Calculated properties

Q: What does HSE06 on r2SCAN+rVV10 geometries give for a 5-layer stack of WSe2 in AbA BaB CbC BaB AbA stacking (anion positions in capital letters, lowest atomic plane first) (remark: not checked against measurements)?
A: The mean electrostatic potential at layer 2's atoms minus layer 1's (from the bottom) is 8.1 mV, the mean electrostatic potential at layer 3's atoms minus layer 2's (from the bottom) is 44.4 mV, the mean electrostatic potential at layer 4's atoms minus layer 3's (from the bottom) is -44.5 mV and the mean electrostatic potential at layer 5's atoms minus layer 4's (from the bottom) is -8.1 mV.

Task: estimate the rev-vdW-DF2 result for a 4-layer WS2 slab with the stacking sequence AbA/BcB/CaC/BcB (anion positions in capital letters, lowest atomic plane first) (remark: not checked against measurements).
Answer: mean electrostatic potential at layer 2's atoms minus layer 1's (from the bottom) -52.2 mV, mean electrostatic potential at layer 3's atoms minus layer 2's (from the bottom) -60.3 mV and mean electrostatic potential at layer 4's atoms minus layer 3's (from the bottom) 51.4 mV

Task: estimate the optB86b-vdW result for a 5-layer stack of BN in Ab Bc Ca Ab Bc stacking (anion positions in capital letters, lowest atomic plane first) (remark: not checked against measurements).
Answer: mean electrostatic potential at layer 2's atoms minus layer 1's (from the bottom) 163.1 mV, mean electrostatic potential at layer 3's atoms minus layer 2's (from the bottom) 147.1 mV, mean electrostatic potential at layer 4's atoms minus layer 3's (from the bottom) 145.0 mV and mean electrostatic potential at layer 5's atoms minus layer 4's (from the bottom) 117.9 mV

Task: estimate the rev-vdW-DF2 with spin-orbit coupling result for multilayer MoS2 with 5 layers in AbA–BcB–CaC–AbA–BcB registry (anion positions in capital letters, lowest atomic plane first) (remark: not checked against measurements).
Answer: mean electrostatic potential at layer 2's atoms minus layer 1's (from the bottom) -52.8 mV, mean electrostatic potential at layer 3's atoms minus layer 2's (from the bottom) -62.9 mV, mean electrostatic potential at layer 4's atoms minus layer 3's (from the bottom) -63.1 mV and mean electrostatic potential at layer 5's atoms minus layer 4's (from the bottom) -71.2 mV

Q: What does optB86b-vdW give for a 4-layer stack of InSe in AbbA CaaC AbbA BaaB stacking (sites lettered from the bottom, anions in capitals) (remark: not checked against measurements)?
A: The mean electrostatic potential at layer 2's atoms minus layer 1's (from the bottom) is 30.2 mV, the mean electrostatic potential at layer 3's atoms minus layer 2's (from the bottom) is -12.8 mV and the mean electrostatic potential at layer 4's atoms minus layer 3's (from the bottom) is -19.6 mV.